HSE06 on r²SCAN geometries run on amorphous InGaZnO4 with a low mass density of 5.53 g cm⁻³, In atom (neighbours O at 2.06, 2.08, 2.10, 2.21 and 2.40 Å; nearest metal Ga at 3.00 Å; 4.39 Å from the defect) at an O vacancy holding one H (charge 0; as H on metal; the missing O was bonded to 2 In and 1 Ga; nearest metals In at 1.9 Å, Ga at 2.0 Å, In at 2.2 Å, Zn at 3.9 Å and Zn at 3.9 Å) (remark: not checked against measurements; a learned potential made the glass; this method's Ga and In couplings were 30 to 70% too small in two measured radicals; the isotropic part lacks core polarization; this form is never the stable one in HSE06) finished: a_iso(¹¹⁵In) = 98.0 MHz, ¹¹⁵In HFCC (smallest-magnitude principal component) = 97.0 MHz, ¹¹⁵In A-tensor principal value (middle by absolute value) = 98.0 MHz, principal value of A(¹¹⁵In) with the largest magnitude = 100 MHz